First-principles data

According to r2SCAN+rVV10, the rhombohedral NaInS2(10-14)/orthorhombic CaTiO3(010) interface has a work of separation of 1.25 J/m², a shortest distance across of 2.29 Å and an interface dipole of 2.03 eV. At the r2SCAN+rVV10 level, the face-centered cubic Pb(111)/trigonal SrMg2Sb2(0001) interface (remark: this method failed a lab check: work of separation) shows a work of separation of 0.656 J/m². According to r2SCAN+rVV10, the hexagonal Hf5Si3(10-10)/cubic TiC(100) interface has a work of separation of 3.53 J/m², a shortest distance across of 2.18 Å and a contact potential of -0.749 eV. At the r2SCAN+rVV10 level, the trigonal CaZn2As2(0001)/monoclinic HfZrO4(001) [ferroelectric hafnia (100)] interface shows a work of separation of 0.819 J/m², a shortest distance across of 2.01 Å and an interface dipole of 0.477 eV. According to r2SCAN+rVV10, the cubic NbO(100)/tetragonal TiAlN2(001) [rock salt (100)] interface has a work of separation of 4.71 J/m², a shortest distance across of 2.18 Å and a contact potential of 1.40 eV. At the r2SCAN+rVV10 level, the rhombohedral Ba2NF(10-11)/tetragonal Bi2O2Se(101) interface shows a work of separation of 1.52 J/m², a shortest distance across of 2.22 Å and an interface dipole of -2.67 eV. According to r2SCAN+rVV10, the cubic ScAs(100)/fcc Cu(110) interface, lattice match 4 has a work of separation of 1.86 J/m², a shortest distance across of 2.31 Å and a contact potential of -0.205 eV. According to r2SCAN+rVV10, the rhombohedral LiCoO2(0001)/anti-K2NiF4-type Ca4Bi2O(001) interface has a work of separation of 1.02 J/m², a shortest distance across of 2.39 Å and an interface dipole of -3.69 eV. At the r2SCAN+rVV10 level, the cubic LaSb(100)/cubic LaTe(100) interface shows a work of separation of 1.38 J/m², a shortest distance across of 3.19 Å and a contact potential of 1.00 eV. According to r2SCAN+rVV10, the cubic HfO2(110)/cubic ZnGa2O4(110) interface has a work of separation of 2.32 J/m², a shortest distance across of 1.92 Å and an interface dipole of -1.72 eV. According to r2SCAN+rVV10, the monoclinic LaNbO4(110)/tetragonal Ba2OTe(001) interface has a work of separation of 0.744 J/m², a shortest distance across of 2.64 Å and an interface dipole of -0.460 eV. According to r2SCAN+rVV10, the tetragonal La2Pd2O5(110)/hexagonal WSe2(0001) interface, lattice match 2 has a work of separation of 0.600 J/m², a shortest distance across of 2.86 Å and an interface dipole of -0.761 eV. According to r2SCAN+rVV10, the orthorhombic LaAsTe(001)/cubic Si(100) interface, lattice match 3 has a work of separation of 1.37 J/m², a shortest distance across of 2.52 Å and an interface dipole of -0.772 eV. According to r2SCAN+rVV10, Pb(111) on YOF(0001) (rhombohedral oxyfluoride structure) (remark: this method failed a lab check: a work of adhesion's change between two substrates) has a work of separation of 0.320 J/m², a work of adhesion (at most twice the metal's surface energy) of 0.324 J/m² and a contact angle of 108 degrees. According to r2SCAN+rVV10, Fm-3m NiO(100) on P213 ZrOS(100) has a work of separation of 1.79 J/m², a shortest distance across of 2.07 Å and an interface dipole of -0.0861 eV. According to r2SCAN+rVV10, the tetragonal Ga2AsP(100) [zincblende (110)]/cubic Cu3TaSe4(110) interface has a work of separation of 0.869 J/m², a shortest distance across of 2.20 Å and an interface dipole of 0.293 eV. At the r2SCAN+rVV10 level, the tetragonal V8N(100)/rhombohedral LaAlO3(11-20) interface (remark: this method failed a lab check: work of separation) shows a work of separation of 2.59 J/m². According to r2SCAN+rVV10, Pm-3m TiRe(110) on Im-3m Mo(110) has a work of separation of 6.97 J/m², a shortest distance across of 2.63 Å and a contact potential of 0.111 eV. According to r2SCAN+rVV10, the orthorhombic Sc2S3(111)/NaCl-type LiH(100) interface has a work of separation of 0.334 J/m², a shortest distance across of 2.04 Å and an interface dipole of 0.832 eV. At the r2SCAN+rVV10 level, the trigonal MgI2(0001)/rhombohedral NaYS2(0001) interface shows a work of separation of 0.266 J/m², a shortest distance across of 3.31 Å and an interface dipole of 0.308 eV. According to r2SCAN+rVV10, the C-type Dy2O3(110)/cubic K2O(110) interface has a work of separation of 1.24 J/m², a shortest distance across of 2.09 Å and an interface dipole of 0.937 eV. According to r2SCAN+rVV10, Ia-3 AgSbF6(110) on P63/m Si3N4(10-10) has a work of separation of 1.98 J/m², a shortest distance across of 1.59 Å and an interface dipole of 0.350 eV. At the r2SCAN+rVV10 level, the rhombohedral RbHoSe2(0001)/cubic SrF2(111) interface shows a work of separation of 0.214 J/m², a shortest distance across of 3.06 Å and an interface dipole of -0.480 eV. According to r2SCAN+rVV10, the tetragonal Pt2Si(100)/cubic SrSe(100) interface (remark: this method failed a lab check: work of separation) has a work of separation of 0.959 J/m². According to r2SCAN+rVV10, the fcc Cu(100)/monoclinic As2Te3(001) interface (remark: this method failed a lab check: work of separation) has a work of separation of 1.51 J/m². At the r2SCAN+rVV10 level, the bcc Cr(110)/C-type Lu2O3(110) interface (remark: this method failed a lab check: work of separation) shows a work of separation of 1.59 J/m². At the r2SCAN+rVV10 level, BaF2(110) (fluorite type) covered by Ti(0001) (remark: this method failed a lab check: a work of adhesion's change between two substrates) shows a work of separation of 0.880 J/m², a work of adhesion (at most twice the metal's surface energy) of 0.885 J/m² and a contact angle of 129 degrees. According to r2SCAN+rVV10, F-43m ZnTe(110) on F-43m GaSb(110) has a work of separation of 1.07 J/m², a shortest distance across of 2.60 Å and an interface dipole of 0.0345 eV. According to r2SCAN+rVV10, Pm-3m LaPd3(100) on P-4m2 InGaSb2(001) [zincblende (100)] (remark: this method failed a lab check: work of separation) has a work of separation of 2.27 J/m². At the r2SCAN+rVV10 level, ZrO2(111) (baddeleyite structure) covered by Au(001) (remark: this method failed a lab check: a work of adhesion's change between two substrates) shows a work of separation of 0.730 J/m², a work of adhesion (at most twice the metal's surface energy) of 0.730 J/m² and a contact angle of 118 degrees. At the r2SCAN+rVV10 level, the pyrochlore Bi2Ir2O7(111)/face-centered cubic Pd(111) interface shows a work of separation of 2.40 J/m², a shortest distance across of 2.09 Å and a contact potential of -1.45 eV. According to r2SCAN+rVV10, the trigonal Cs2PtC2(10-10)/hexagonal ZnO(11-20) interface has a work of separation of 0.466 J/m², a shortest distance across of 3.08 Å and an interface dipole of -2.50 eV.